Simulation summary

| Formula | Space group | Case | Functional | Density of states within about 0.4 eV of the Fermi level [states/eV per atom] |
|---|---|---|---|---|
| Rh2PdAuNi4Ge4 | No. 107 | -0.8% biaxial strain in the (001) plane | rev-vdW-DF2 | 0.308 |